formula  space group  case  theory  result  lab value
BaSrSb2As2  Pm  -  PBEsol  unit-cell parameter a 4.488 Å; length of lattice vector b 4.262 Å; cell length c 9.467 Å; crystal density 5.804 g/cc; mean nearest-neighbour distance 2.912 Å; β (conventional cell) 102.4 °  -
HfPdGe  #187  -  r²SCAN  unit-cell parameter a 4.352 Å; cell length c 3.072 Å; crystal density 11.78 g/cc; mean nearest-neighbour distance 2.657 Å  -
Fe5Al2  #166  -  PBEsol  unit-cell parameter a 4.019 Å; cell length c 17.37 Å; crystal density 6.831 g/cc; mean nearest-neighbour distance 2.407 Å  -
CsRb5Au2Br4  C2/m  -0.5% biaxial strain in the (001) plane  r²SCAN  unit-cell parameter a 8.517 Å; length of lattice vector b 14.84 Å; cell length c 8.599 Å; crystal density 4.122 g/cc; mean nearest-neighbour distance 3.441 Å; minimum distance from Rb to its nearest neighbors 3.418 Å  -
Sn2GeSe3  #156  -0.8% (11-20) biaxial strain  PBEsol  unit-cell parameter a 4.088 Å; cell length c 10.06 Å; crystal density 6.196 g/cc; mean nearest-neighbour distance 2.856 Å; minimum distance from Ge to its nearest neighbors 2.783 Å; longest Ge bond length in the first coordination shell 2.845 Å  -
Ba2ZrPbO6  #225  uniaxial strain ∥ [111]: +1%  r²SCAN  unit-cell parameter a 8.496 Å; crystal density 7.248 g/cc; mean nearest-neighbour distance 2.275 Å; minimum distance from Ba to its nearest neighbors 2.991 Å; longest Ba bond length in the first coordination shell 3.019 Å; average transverse strain -0.270 %  -
Pd5Sn  C2/m  +3% biaxial strain in the (010) plane  r²SCAN  unit-cell parameter a 8.948 Å; length of lattice vector b 3.864 Å; cell length c 5.740 Å; crystal density 11.37 g/cc; mean nearest-neighbour distance 2.767 Å; minimum distance from Pd to its nearest neighbors 2.751 Å  -
Gd2Si2O7  #12  10 GPa  PBEsol  unit-cell parameter a 6.904 Å; length of lattice vector b 8.603 Å; cell length c 4.644 Å; crystal density 5.898 g/cc; mean nearest-neighbour distance 1.726 Å; minimum distance from O to its nearest neighbors 1.605 Å  Gd2Si2O7 (phase not stated) at ambient pressure: density 5.34 g/cm³
Ba4N2FBr  #166  -  r²SCAN  unit-cell parameter a 4.067 Å; cell length c 43.59 Å; crystal density 5.396 g/cc; mean nearest-neighbour distance 2.881 Å  -
CsCl-type PdIn  -  -  r²SCAN  unit-cell parameter a 3.267 Å; crystal density 10.54 g/cc; mean nearest-neighbour distance 2.829 Å; minimum distance from In to its nearest neighbors 2.829 Å; longest In bond length in the first coordination shell 2.829 Å  a = 3.25 Å (B2)
AgMnInTe3  P1  -3% biaxial strain in the (100) plane  r²SCAN  unit-cell parameter a 4.642 Å; length of lattice vector b 6.252 Å; cell length c 7.620 Å; crystal density 5.651 g/cc; mean nearest-neighbour distance 2.716 Å; minimum distance from Ag to its nearest neighbors 2.746 Å  -
zinc-blende HgTe  -  2 GPa  r²SCAN  unit-cell parameter a 6.481 Å; crystal density 8.007 g/cc; mean nearest-neighbour distance 2.806 Å; minimum distance from Hg to its nearest neighbors 2.806 Å; longest Hg bond length in the first coordination shell 2.806 Å; ΔV/V -4.343 %  HgTe (F-43m) at ambient pressure: density 8.17 g/cm³; HgTe (zincblende, F-43m) at ambient pressure: a = 6.453 Å (300 K)
rock-salt LaAs  -  -  PBEsol  unit-cell parameter a 6.110 Å; crystal density 6.227 g/cc; mean nearest-neighbour distance 3.055 Å; mean bond length at the As site for 6-fold coordination 3.055 Å  a = 6.137 Å (NaCl type)
ordered GaP0.8Sb0.2  #160  6 GPa  r²SCAN  unit-cell parameter a 3.860 Å; cell length c 47.48 Å; crystal density 4.831 g/cc; mean nearest-neighbour distance 2.332 Å; minimum distance from P to its nearest neighbors 2.292 Å; longest P bond length in the first coordination shell 2.345 Å  -
Li3Lu2ScTe6  #162  -  r²SCAN  unit-cell parameter a 7.300 Å; cell length c 7.069 Å; crystal density 6.013 g/cc; mean nearest-neighbour distance 2.985 Å  -
Cs3RbTe2  P-4m2  at 0.5 GPa  r²SCAN  unit-cell parameter a 6.188 Å; cell length c 8.747 Å; crystal density 3.666 g/cc; mean nearest-neighbour distance 3.778 Å; average distance from the Te site to its 8 nearest neighbors 3.789 Å  -